Formula; Symmetry; System; Theory; Remark; Solute-vacancy binding energy (positive if they attract) [eV]
Ti3SiC2; P63/mmc, #194; Al diffusion by exchange with a vacancy, on Si's site, paired with a vacancy of Si; optB86b-vdW on r2SCAN geometries; not checked against measurements; -0.03
TiTaN2; I41/amd; Co migration by the vacancy mechanism, an ordered alloy, on N's site, paired with a vacancy of N; r2SCAN; not checked against measurements; 0.10
titanium aluminum nitride (Ti2AlN); P63/mmc, #194; Ru diffusion by exchange with a vacancy, on Al's site, paired with a vacancy of Al; PBEsol on r2SCAN geometries; not checked against measurements; -0.01
cobalt silicide (CoSi2); Fm-3m, #225; Ru diffusion by exchange with a vacancy, on Co's site, paired with a vacancy of Co; PBEsol on r2SCAN geometries; not checked against measurements; 0.12
titanium aluminum nitride (TiAlN2); I41/amd, #141; diffusion of the Pt_N-V_N complex, an ordered alloy; optB86b-vdW on r2SCAN geometries; not checked against measurements; 1.09
tungsten carbide (WC); P-6m2, #187; Cu diffusion by exchange with a vacancy, on C's site, paired with a vacancy of C; r2SCAN; not checked against measurements; 0.30
titanium nitride (TiN); Fm-3m, #225; Ru diffusion by exchange with a vacancy, on N's site, paired with a vacancy of N; RPBE on r2SCAN geometries; not checked against measurements; 0.07
Cu-Al compound CuAl2; I4/mcm, #140; Mn diffusion by exchange with a vacancy, on Al's site, paired with a vacancy of Al; PBEsol on r2SCAN geometries; not checked against measurements; 0.20